{"compound": "gaseous Ru(OH)", "system": "name: hydroxoruthenium", "method": "binary-encounter-Bethe (BEB) theory on Hartree-Fock orbitals with an ωB97M-V threshold", "remark": "not checked against measurements; Hartree-Fock's electronic state may differ from DFT's", "Maxwell-averaged electron ionisation rate coefficient ⟨σv⟩ at T_e = 2 eV [m³/s]": 5.4e-16, "Maxwell-averaged electron ionisation rate coefficient ⟨σv⟩ at T_e = 3 eV [m³/s]": 3.2e-15, "Maxwell-averaged electron ionisation rate coefficient ⟨σv⟩ at T_e = 5 eV [m³/s]": 1.6e-14, "Maxwell-averaged electron ionisation rate coefficient ⟨σv⟩ at T_e = 10 eV [m³/s]": 6.8e-14}
{"compound": "gaseous ZnCl2(NMe3)", "system": "name: dichloro(trimethylamine)zinc", "method": "binary-encounter-Bethe (BEB) theory on Hartree-Fock orbitals with an ωB97M-V threshold", "remark": "not checked against measurements", "Maxwell-averaged electron ionisation rate coefficient ⟨σv⟩ at T_e = 2 eV [m³/s]": 4.4e-16, "Maxwell-averaged electron ionisation rate coefficient ⟨σv⟩ at T_e = 3 eV [m³/s]": 3.7e-15, "Maxwell-averaged electron ionisation rate coefficient ⟨σv⟩ at T_e = 5 eV [m³/s]": 2.4e-14, "Maxwell-averaged electron ionisation rate coefficient ⟨σv⟩ at T_e = 10 eV [m³/s]": 1.3e-13}
{"compound": "gaseous FNO", "system": "name: nitrosyl fluoride", "method": "binary-encounter-Bethe (BEB) theory on Hartree-Fock orbitals with an ωB97M-V threshold", "remark": "not checked against measurements", "Maxwell-averaged electron ionisation rate coefficient ⟨σv⟩ at T_e = 2 eV [m³/s]": 1.1e-17, "Maxwell-averaged electron ionisation rate coefficient ⟨σv⟩ at T_e = 3 eV [m³/s]": 1.6e-16, "Maxwell-averaged electron ionisation rate coefficient ⟨σv⟩ at T_e = 5 eV [m³/s]": 1.7e-15, "Maxwell-averaged electron ionisation rate coefficient ⟨σv⟩ at T_e = 10 eV [m³/s]": 1.4e-14}
{"compound": "gaseous Ge(OMe)2", "system": "name: dimethoxogermanium", "method": "binary-encounter-Bethe (BEB) theory on Hartree-Fock orbitals with an ωB97M-V threshold", "remark": "not checked against measurements", "Maxwell-averaged electron ionisation rate coefficient ⟨σv⟩ at T_e = 2 eV [m³/s]": 2.3e-16, "Maxwell-averaged electron ionisation rate coefficient ⟨σv⟩ at T_e = 3 eV [m³/s]": 2e-15, "Maxwell-averaged electron ionisation rate coefficient ⟨σv⟩ at T_e = 5 eV [m³/s]": 1.3e-14, "Maxwell-averaged electron ionisation rate coefficient ⟨σv⟩ at T_e = 10 eV [m³/s]": 7.4e-14}
{"compound": "gaseous LuCl2", "system": "name: lutetium dichloride", "method": "binary-encounter-Bethe (BEB) theory on Hartree-Fock orbitals with an ωB97M-V threshold", "remark": "not checked against measurements; Hartree-Fock's electronic state may differ from DFT's", "Maxwell-averaged electron ionisation rate coefficient ⟨σv⟩ at T_e = 2 eV [m³/s]": 6.5e-16, "Maxwell-averaged electron ionisation rate coefficient ⟨σv⟩ at T_e = 3 eV [m³/s]": 3.7e-15, "Maxwell-averaged electron ionisation rate coefficient ⟨σv⟩ at T_e = 5 eV [m³/s]": 1.9e-14, "Maxwell-averaged electron ionisation rate coefficient ⟨σv⟩ at T_e = 10 eV [m³/s]": 8.4e-14}
{"compound": "gaseous CH2FO", "system": "name: fluoromethoxy radical", "method": "binary-encounter-Bethe (BEB) theory on Hartree-Fock orbitals with an ωB97M-V threshold", "remark": "not checked against measurements", "Maxwell-averaged electron ionisation rate coefficient ⟨σv⟩ at T_e = 2 eV [m³/s]": 1.6e-17, "Maxwell-averaged electron ionisation rate coefficient ⟨σv⟩ at T_e = 3 eV [m³/s]": 2.3e-16, "Maxwell-averaged electron ionisation rate coefficient ⟨σv⟩ at T_e = 5 eV [m³/s]": 2.4e-15, "Maxwell-averaged electron ionisation rate coefficient ⟨σv⟩ at T_e = 10 eV [m³/s]": 1.9e-14}
{"compound": "gaseous XeF3", "system": "name: xenon trifluoride", "method": "binary-encounter-Bethe (BEB) theory on Hartree-Fock orbitals with an ωB97M-V threshold", "remark": "not checked against measurements; its ionization threshold is unsure", "Maxwell-averaged electron ionisation rate coefficient ⟨σv⟩ at T_e = 2 eV [m³/s]": 3e-17, "Maxwell-averaged electron ionisation rate coefficient ⟨σv⟩ at T_e = 3 eV [m³/s]": 4e-16, "Maxwell-averaged electron ionisation rate coefficient ⟨σv⟩ at T_e = 5 eV [m³/s]": 4.1e-15, "Maxwell-averaged electron ionisation rate coefficient ⟨σv⟩ at T_e = 10 eV [m³/s]": 3e-14}
{"compound": "gaseous Pt(OAc)", "system": "name: (acetato)platinum", "method": "binary-encounter-Bethe (BEB) theory on Hartree-Fock orbitals with an ωB97M-V threshold", "remark": "not checked against measurements; its ionization threshold is unsure; Hartree-Fock's electronic state may differ from DFT's", "Maxwell-averaged electron ionisation rate coefficient ⟨σv⟩ at T_e = 2 eV [m³/s]": 3.2e-16, "Maxwell-averaged electron ionisation rate coefficient ⟨σv⟩ at T_e = 3 eV [m³/s]": 2.6e-15, "Maxwell-averaged electron ionisation rate coefficient ⟨σv⟩ at T_e = 5 eV [m³/s]": 1.7e-14, "Maxwell-averaged electron ionisation rate coefficient ⟨σv⟩ at T_e = 10 eV [m³/s]": 8.8e-14}
{"compound": "gaseous MoS", "system": "name: molybdenum monosulfide", "method": "binary-encounter-Bethe (BEB) theory on Hartree-Fock orbitals with an ωB97M-V threshold", "remark": "not checked against measurements; its ionization threshold is unsure; Hartree-Fock's electronic state may differ from DFT's", "Maxwell-averaged electron ionisation rate coefficient ⟨σv⟩ at T_e = 2 eV [m³/s]": 9.1e-16, "Maxwell-averaged electron ionisation rate coefficient ⟨σv⟩ at T_e = 3 eV [m³/s]": 5.1e-15, "Maxwell-averaged electron ionisation rate coefficient ⟨σv⟩ at T_e = 5 eV [m³/s]": 2.4e-14, "Maxwell-averaged electron ionisation rate coefficient ⟨σv⟩ at T_e = 10 eV [m³/s]": 9.3e-14}
{"compound": "gaseous RhBr3", "system": "name: rhodium tribromide", "method": "binary-encounter-Bethe (BEB) theory on Hartree-Fock orbitals with an ωB97M-V threshold", "remark": "not checked against measurements; Hartree-Fock's electronic state may differ from DFT's; a ground state's spin is unsure", "Maxwell-averaged electron ionisation rate coefficient ⟨σv⟩ at T_e = 2 eV [m³/s]": 6.7e-16, "Maxwell-averaged electron ionisation rate coefficient ⟨σv⟩ at T_e = 3 eV [m³/s]": 5e-15, "Maxwell-averaged electron ionisation rate coefficient ⟨σv⟩ at T_e = 5 eV [m³/s]": 2.9e-14, "Maxwell-averaged electron ionisation rate coefficient ⟨σv⟩ at T_e = 10 eV [m³/s]": 1.4e-13}
{"compound": "gaseous PH2(NEtMe)", "system": "name: (ethylmethylamino)phosphine", "method": "binary-encounter-Bethe (BEB) theory on Hartree-Fock orbitals with an ωB97M-V threshold", "remark": "not checked against measurements", "Maxwell-averaged electron ionisation rate coefficient ⟨σv⟩ at T_e = 2 eV [m³/s]": 5e-16, "Maxwell-averaged electron ionisation rate coefficient ⟨σv⟩ at T_e = 3 eV [m³/s]": 3.4e-15, "Maxwell-averaged electron ionisation rate coefficient ⟨σv⟩ at T_e = 5 eV [m³/s]": 2e-14, "Maxwell-averaged electron ionisation rate coefficient ⟨σv⟩ at T_e = 10 eV [m³/s]": 1e-13}
{"compound": "gaseous Co(OAc)", "system": "name: (acetato)cobalt", "method": "binary-encounter-Bethe (BEB) theory on Hartree-Fock orbitals with an ωB97M-V threshold", "remark": "not checked against measurements; Hartree-Fock's electronic state may differ from DFT's", "Maxwell-averaged electron ionisation rate coefficient ⟨σv⟩ at T_e = 2 eV [m³/s]": 5e-16, "Maxwell-averaged electron ionisation rate coefficient ⟨σv⟩ at T_e = 3 eV [m³/s]": 2.7e-15, "Maxwell-averaged electron ionisation rate coefficient ⟨σv⟩ at T_e = 5 eV [m³/s]": 1.3e-14, "Maxwell-averaged electron ionisation rate coefficient ⟨σv⟩ at T_e = 10 eV [m³/s]": 6.3e-14}
{"compound": "gaseous Hf(OMe)4(CO)", "system": "name: carbonyltetramethoxohafnium", "method": "binary-encounter-Bethe (BEB) theory on Hartree-Fock orbitals with an ωB97M-V threshold", "remark": "not checked against measurements; Hartree-Fock's electronic state may differ from DFT's", "Maxwell-averaged electron ionisation rate coefficient ⟨σv⟩ at T_e = 2 eV [m³/s]": 4.7e-16, "Maxwell-averaged electron ionisation rate coefficient ⟨σv⟩ at T_e = 3 eV [m³/s]": 3.8e-15, "Maxwell-averaged electron ionisation rate coefficient ⟨σv⟩ at T_e = 5 eV [m³/s]": 2.6e-14, "Maxwell-averaged electron ionisation rate coefficient ⟨σv⟩ at T_e = 10 eV [m³/s]": 1.4e-13}
{"compound": "gaseous RuI4", "system": "name: ruthenium tetraiodide", "method": "binary-encounter-Bethe (BEB) theory on Hartree-Fock orbitals with an ωB97M-V threshold", "remark": "not checked against measurements; its ionization threshold is unsure; Hartree-Fock's electronic state may differ from DFT's", "Maxwell-averaged electron ionisation rate coefficient ⟨σv⟩ at T_e = 2 eV [m³/s]": 1.4e-15, "Maxwell-averaged electron ionisation rate coefficient ⟨σv⟩ at T_e = 3 eV [m³/s]": 9.5e-15, "Maxwell-averaged electron ionisation rate coefficient ⟨σv⟩ at T_e = 5 eV [m³/s]": 5.1e-14, "Maxwell-averaged electron ionisation rate coefficient ⟨σv⟩ at T_e = 10 eV [m³/s]": 2.2e-13}
{"compound": "gaseous Rh(allyl)2", "system": "name: bis(allyl)rhodium", "method": "binary-encounter-Bethe (BEB) theory on Hartree-Fock orbitals with an ωB97M-V threshold", "remark": "not checked against measurements; its ionization threshold is unsure; Hartree-Fock's electronic state may differ from DFT's", "Maxwell-averaged electron ionisation rate coefficient ⟨σv⟩ at T_e = 2 eV [m³/s]": 8.6e-16, "Maxwell-averaged electron ionisation rate coefficient ⟨σv⟩ at T_e = 3 eV [m³/s]": 5.4e-15, "Maxwell-averaged electron ionisation rate coefficient ⟨σv⟩ at T_e = 5 eV [m³/s]": 3e-14, "Maxwell-averaged electron ionisation rate coefficient ⟨σv⟩ at T_e = 10 eV [m³/s]": 1.4e-13}
{"compound": "gaseous SnCl3(SMe)", "system": "name: trichloro(methanethiolato)tin", "method": "binary-encounter-Bethe (BEB) theory on Hartree-Fock orbitals with an ωB97M-V threshold", "remark": "not checked against measurements", "Maxwell-averaged electron ionisation rate coefficient ⟨σv⟩ at T_e = 2 eV [m³/s]": 3.4e-16, "Maxwell-averaged electron ionisation rate coefficient ⟨σv⟩ at T_e = 3 eV [m³/s]": 3.2e-15, "Maxwell-averaged electron ionisation rate coefficient ⟨σv⟩ at T_e = 5 eV [m³/s]": 2.3e-14, "Maxwell-averaged electron ionisation rate coefficient ⟨σv⟩ at T_e = 10 eV [m³/s]": 1.3e-13}
{"compound": "gaseous BBr3", "system": "name: boron tribromide", "method": "binary-encounter-Bethe (BEB) theory on Hartree-Fock orbitals with an ωB97M-V threshold", "remark": "not checked against measurements", "Maxwell-averaged electron ionisation rate coefficient ⟨σv⟩ at T_e = 2 eV [m³/s]": 2.9e-16, "Maxwell-averaged electron ionisation rate coefficient ⟨σv⟩ at T_e = 3 eV [m³/s]": 2.7e-15, "Maxwell-averaged electron ionisation rate coefficient ⟨σv⟩ at T_e = 5 eV [m³/s]": 1.9e-14, "Maxwell-averaged electron ionisation rate coefficient ⟨σv⟩ at T_e = 10 eV [m³/s]": 9.7e-14}
{"compound": "gaseous Rh(CO)", "system": "name: carbonylrhodium", "method": "binary-encounter-Bethe (BEB) theory on Hartree-Fock orbitals with an ωB97M-V threshold", "remark": "not checked against measurements; Hartree-Fock's electronic state may differ from DFT's", "Maxwell-averaged electron ionisation rate coefficient ⟨σv⟩ at T_e = 2 eV [m³/s]": 4.3e-16, "Maxwell-averaged electron ionisation rate coefficient ⟨σv⟩ at T_e = 3 eV [m³/s]": 2.7e-15, "Maxwell-averaged electron ionisation rate coefficient ⟨σv⟩ at T_e = 5 eV [m³/s]": 1.4e-14, "Maxwell-averaged electron ionisation rate coefficient ⟨σv⟩ at T_e = 10 eV [m³/s]": 6.4e-14}
{"compound": "gaseous InMe(AsH3)", "system": "name: (arsine)(methyl)indium", "method": "binary-encounter-Bethe (BEB) theory on Hartree-Fock orbitals with an ωB97M-V threshold", "remark": "not checked against measurements", "Maxwell-averaged electron ionisation rate coefficient ⟨σv⟩ at T_e = 2 eV [m³/s]": 1.2e-15, "Maxwell-averaged electron ionisation rate coefficient ⟨σv⟩ at T_e = 3 eV [m³/s]": 6.1e-15, "Maxwell-averaged electron ionisation rate coefficient ⟨σv⟩ at T_e = 5 eV [m³/s]": 2.8e-14, "Maxwell-averaged electron ionisation rate coefficient ⟨σv⟩ at T_e = 10 eV [m³/s]": 1.1e-13}
{"compound": "gaseous ZnCl2(PH3)", "system": "name: dichloro(phosphine)zinc", "method": "binary-encounter-Bethe (BEB) theory on Hartree-Fock orbitals with an ωB97M-V threshold", "remark": "not checked against measurements", "Maxwell-averaged electron ionisation rate coefficient ⟨σv⟩ at T_e = 2 eV [m³/s]": 2.8e-16, "Maxwell-averaged electron ionisation rate coefficient ⟨σv⟩ at T_e = 3 eV [m³/s]": 2.6e-15, "Maxwell-averaged electron ionisation rate coefficient ⟨σv⟩ at T_e = 5 eV [m³/s]": 1.8e-14, "Maxwell-averaged electron ionisation rate coefficient ⟨σv⟩ at T_e = 10 eV [m³/s]": 9.5e-14}
{"compound": "gaseous Ga(iPr)", "system": "name: isopropylgallium", "method": "binary-encounter-Bethe (BEB) theory on Hartree-Fock orbitals with an ωB97M-V threshold", "remark": "not checked against measurements", "Maxwell-averaged electron ionisation rate coefficient ⟨σv⟩ at T_e = 2 eV [m³/s]": 8.9e-16, "Maxwell-averaged electron ionisation rate coefficient ⟨σv⟩ at T_e = 3 eV [m³/s]": 4.6e-15, "Maxwell-averaged electron ionisation rate coefficient ⟨σv⟩ at T_e = 5 eV [m³/s]": 2.2e-14, "Maxwell-averaged electron ionisation rate coefficient ⟨σv⟩ at T_e = 10 eV [m³/s]": 9.4e-14}
{"compound": "gaseous Co(allyl)(CO)3", "system": "name: (allyl)tricarbonylcobalt", "method": "binary-encounter-Bethe (BEB) theory on Hartree-Fock orbitals with an ωB97M-V threshold", "remark": "not checked against measurements; its ionization threshold is unsure; Hartree-Fock's electronic state may differ from DFT's", "Maxwell-averaged electron ionisation rate coefficient ⟨σv⟩ at T_e = 2 eV [m³/s]": 6.2e-16, "Maxwell-averaged electron ionisation rate coefficient ⟨σv⟩ at T_e = 3 eV [m³/s]": 3.5e-15, "Maxwell-averaged electron ionisation rate coefficient ⟨σv⟩ at T_e = 5 eV [m³/s]": 1.9e-14, "Maxwell-averaged electron ionisation rate coefficient ⟨σv⟩ at T_e = 10 eV [m³/s]": 1e-13}
{"compound": "gaseous IrCp(cod)", "system": "name: (1,5-cyclooctadiene)(cyclopentadienyl)iridium", "method": "binary-encounter-Bethe (BEB) theory on Hartree-Fock orbitals with an ωB97M-V threshold", "remark": "not checked against measurements; Hartree-Fock's electronic state may differ from DFT's", "Maxwell-averaged electron ionisation rate coefficient ⟨σv⟩ at T_e = 2 eV [m³/s]": 1.6e-15, "Maxwell-averaged electron ionisation rate coefficient ⟨σv⟩ at T_e = 3 eV [m³/s]": 9.8e-15, "Maxwell-averaged electron ionisation rate coefficient ⟨σv⟩ at T_e = 5 eV [m³/s]": 5.4e-14, "Maxwell-averaged electron ionisation rate coefficient ⟨σv⟩ at T_e = 10 eV [m³/s]": 2.6e-13}
{"compound": "gaseous TiCpH", "system": "name: (cyclopentadienyl)hydridotitanium", "method": "binary-encounter-Bethe (BEB) theory on Hartree-Fock orbitals with an ωB97M-V threshold", "remark": "not checked against measurements; Hartree-Fock's electronic state may differ from DFT's", "Maxwell-averaged electron ionisation rate coefficient ⟨σv⟩ at T_e = 2 eV [m³/s]": 1e-15, "Maxwell-averaged electron ionisation rate coefficient ⟨σv⟩ at T_e = 3 eV [m³/s]": 5.6e-15, "Maxwell-averaged electron ionisation rate coefficient ⟨σv⟩ at T_e = 5 eV [m³/s]": 2.7e-14, "Maxwell-averaged electron ionisation rate coefficient ⟨σv⟩ at T_e = 10 eV [m³/s]": 1.2e-13}